r²SCAN+D3(BJ) gives BNbO4 in F-43m (biaxial ε∥ = +2%, (001) plane) a strain energy per atom of 5.366 meV per atom and an avg. in-plane stress (+ = tension) of 2.366 GPa.

r²SCANh+SOC gives pyrite-type CdO2 (biaxial ε∥ = -1.2%, (110) plane) a volume of 12 Å³ per atom.

optB86b-vdW predicts that CGe2Si5 in R3m has a D(E) averaged from about 0.2 eV below to about 0.2 eV above EF of 0.083 states/eV per atom.

HSE06 gives CuGe2P3 in Imm2 (in the CuGe2As3 lattice) a calculated band gap of 0.0 eV. Experiment gives unstrained CuGe2P3 (phase not stated) a band gap of 0.9 eV (298 K).

TASK predicts that Fr2Cs3RbH6 in Cm has a calculated min. direct gap of 4.519 eV.

r²SCAN+rVV10 predicts that SrAgIn in Imm2 (-0.75% biaxial strain in the (001) plane) has a volume of 27 Å³ per atom.

MACE-MPA-0+D3(BJ) (machine-learned potential) gives MgTeO4 in I-4 a heat of formation of -1.6 eV per atom.

BEEF-vdW predicts that Li4NiZn3 in P4/mmm has a D(E) averaged from about 0.2 eV below to about 0.2 eV above EF of 0.419 states/eV per atom.

PBEsol gives La2Zn3InAl4 in Amm2 a volume of 20 Å³ per atom.

LDA gives Mg2ZrO4 in Pbam a hole eff. mass (directional harmonic avg.) of 0.894 m₀.

r2SCAN gives K2ZnCdSTe2 in Cm a heat of formation of -1.0 eV per atom.

r2SCAN gives SrRu2GeAs in I4mm (biaxial ε∥ = +1%, (001) plane) a lowest zone-centre optic mode frequency (negative when imaginary) of 114.2 cm-1.

HSE06 gives CdMg3O4 in R3m a calculated min. direct gap of 2.599 eV and a hole eff. mass (directional harmonic avg.) of 1.288 m₀.

PBEsol gives Cd2SeTe in I-42d a lowest zone-centre optic mode frequency (negative when imaginary) of 37.01 cm-1, a κl,avg (300 K) of 4.765 W/(m·K), a lattice thermal conductivity perpendicular to the c axis at 300 K of 4.686 W/(m·K), a lattice thermal conductivity in the c direction at 300 K of 4.923 W/(m·K) and a lattice thermal conductivity (κxx + κyy + κzz)/3 at 300 K with one isotope per element of 4.812 W/(m·K).

HSE06 predicts that BSe in P6_3mc (remark: doubtful: it includes the strain energy of another functional's geometry) has a structural energy difference relative to the R-3m form of 991.0 meV per atom.

MACE-MPA-0 (machine-learned potential) predicts that CdHgSSe in R3m has a volume of 29 Å³ per atom.

PBEsol predicts that Mg4CdS5 in I-4m2 has a calculated band gap of 2.6 eV.

vdW-DF-C09 gives CuTaAl6 in P4/mmm (in the TiTaAl6 lattice) a D(E) averaged from about 0.2 eV below to about 0.2 eV above EF of 0.506 states/eV per atom.

r2SCAN gives InGa3P2As2 in P3m1 (at 4 GPa) a lowest zone-centre optic mode frequency (negative when imaginary) of 45.83 cm-1.

PBEsol gives Ti2CN4 in P-3m1 an effective mass of electrons of 1.18 m₀.

PBEsol gives TiSiC2 in P-4m2 (at 4.5 GPa) a volume of 11 Å³ per atom.

PBEsol predicts that ErPtBi in F-43m has a net magnetization of 0.9 μ_B/atom.

LAK gives Zn3CoN in P4/mmm (+2% uniaxial strain along [001], other dimensions held) a net magnetization of 0.3 μ_B/atom.

PBEsol predicts that Ta2Mo3 in R-3m has a lowest zone-centre optic mode frequency (negative when imaginary) of 155.0 cm-1.